First-principles data

BaSr2Mn2O7 (I4/mmm) by PBE+U -> enthalpy of formation -2.57 eV per atom
HfW2Ti5C8 (C2/m) by r²SCAN -> enthalpy of formation -0.80 eV per atom
orthorhombic AlBN₂ (Pmma, orthorhombic) by r²SCAN (remark: doubtful: it includes the strain energy of another functional's geometry) -> enthalpy of formation -0.97 eV per atom
hexagonal GaS (P-6m2, hexagonal) by MACE-MPA-0+D3(BJ) (machine-learned potential) -> enthalpy of formation -0.74 eV per atom [expt.: GaS (P63/mmc): formation enthalpy -46.4 kcal/mol, or -1.01 eV/atom (298 K, combustion calorimetry)]
orthorhombic HfTaV₂Si₄ (Pmmm, orthorhombic) by GGA-PBEsol -> enthalpy of formation -0.35 eV per atom
tetragonal BaLa₂HfO₆ (P4/mmm, tetragonal) by GGA-PBEsol -> enthalpy of formation -2.41 eV per atom
B1-MoN by WC (remark: doubtful: it includes the strain energy of another functional's geometry) -> enthalpy of formation -0.22 eV per atom [expt.: MoN (phase not stated): formation enthalpy -70 kJ/mol, or -0.363 eV/atom]
orthorhombic YTaB₄ (Pmmm, orthorhombic) by PET-OMAD-S (machine-learned potential) -> enthalpy of formation -0.74 eV per atom